First-principles data

compound & case & theory & remark & reaction barrier measured from the adsorbed initial state [eV] & E$_{TS}$ (relative to separated reactants) [eV] & E(TS) − E(adsorbed products) [eV] & overall reaction barrier, taken as the greatest climb from any state to a later one on the energy profile including desorption [eV] \\
\hline
OH-terminated amorphous SiO$_2$ (4.1 OH nm⁻²) & etch step (*O)Si(OH)3 + H2O(g) + H2O(g) → *OH + H2O(g) + Si(OH)4(g) (H2O breaking the last Si-O back bond, with a second H2O as the proton's relay; once the site has reacted with 2 H2O), four-coordinate Si site, Si-O = 1.62/1.63/1.63/1.63 Å in the initial state, 1.63 Å bond dissociates, 1.45 nm² periodic cell & HSE06-D3(BJ)//r2SCAN+rVV10 with a ωB97M-V cluster correction & r2SCAN+rVV10 missed its lab check on barriers; one patch of a glass that a learned potential made; one site of one small amorphous model; the saddle may be that of another motion; the surface is metastable, as it has a lower form & 1.75 & 0.43 & 1.29 & 2.12 \\